Crystal; Space group; Case; Functional; Remark; Result
lithium gold sulfide LiAuS; Cmcm; -; PBEsol; -; static k value 13.5
Sr2CaRuO6; I4/m; -; LDA; -; "mean density of states in a window of roughly ±0.4 eV centred on EF 0.465 states/eV per atom; electron spin polarization in an energy window around EF 33.90 %; largest local magnetic moment (spin contribution) 1.039 Bohr magnetons"
Au2HPS4; P1; -; r²SCAN+D3(BJ); -; static k value 6.7
ordered Hf0.5Ti0.5Nb4; Cmmm; (010) in-plane biaxial strain of +4.5%, no out-of-plane cell relaxation; PET-MAD-S 1.6 (machine-learned potential); without LO-TO splitting; top zone-centre optical mode 197 cm-1
AlInZnSeS3; P1; -; r2SCAN; -; conduction-band effective mass 0.24 m_0
BiIn2PO8; Immm; -; r2SCAN; -; "ρ 7.117 g/cc; average nearest-neighbor distance 1.861 Å; length of lattice vector a 6.231 Å; b-axis lattice constant 6.564 Å; lattice parameter c 6.817 Å; avg. distance from Bi to its 6 NNs 2.117 Å"
Ag2BaSeTe; P3m1; -; PET-OMAD-S (machine-learned potential); without LO-TO splitting; top zone-centre optical mode 145 cm-1
CdAlIr4Sr4Si2; I4mm; -; HSE06; -; calculated band gap 0.00 eV
Be3CdS3Se; Pmm2; -; r2SCAN; -; atomic volume 17.5 Å³ per atom
WSTe; R3m; under biaxial strain of -1% in the (0001) plane; r²SCAN+D3(BJ); -; "strain energy Es 3.016 meV/atom; mean biaxial stress (tension positive) -2.280 GPa"
ordered Mg0.8Hg0.2O; I4/m; -; PET-MAD-S 1.6 (machine-learned potential); without LO-TO splitting; top zone-centre optical mode 587 cm-1
RbPS2; Cc; -; optPBE-vdW; -; atomic volume 30.5 Å³ per atom
GaAl3As2PSb; Cm; -; GFN1-xTB (tight binding); -; K0 60 GPa
hafnium zirconium tin sulfide HfZrSnS6; P312; -; rVV10; -; "isotropic shear modulus μ (Hill approximation) 19.79 GPa; Hill-averaged Young's modulus 50.23 GPa; elastic tensor component C11 114.0 GPa; elastic tensor component C12 33.17 GPa; elastic tensor component C13 12.81 GPa"
Ni-Au-Cu compound Ni2AuCu; P4/mmm; -; r²SCAN-L; -; net spin moment 0.21 μB per atom
Ag2B2Te2SSe; C2; -; r2SCAN; doubtful: the cell and its end members may not have kept one structure; mixing enthalpy with respect to C2 Ag2B2S3Se and C2 Ag2B2Te3Se 3.625 meV/atom
MgCdSn2Sb4; I-4; -; HISS; -; atomic volume 34.2 Å³ per atom
ordered Ga0.125Al0.875N; Cmmm; -; r2SCAN; without LO-TO splitting; top zone-centre optical mode 799 cm-1
MgRb2I3Cl; Immm; -; r²SCAN+D3(BJ)-ATM; doubtful; hole effective mass (harmonic mean over directions) 1.779 m_0
Al5P2As2Bi; R3m; -; HSE06; -; ΔHf -0.48 eV atom⁻¹
Sr-Zn-Pd-Ga compound SrZnPd2Ga; I-4m2; -; PBEsol; without LO-TO splitting; top zone-centre optical mode 193 cm-1
Ba-La-Pd compound BaLa3Pd; Pm-3m; -; AM05; -; atomic volume 39.1 Å³ per atom
Ba2HFBr2; P-4m2; -; PET-MAD-S 1.6+D3(BJ) (machine-learned potential); without LO-TO splitting; top zone-centre optical mode 821 cm-1
cesium potassium indium bromide Cs2KInBr4; P2/m; -; PBEsol; -; calculated band gap 2.82 eV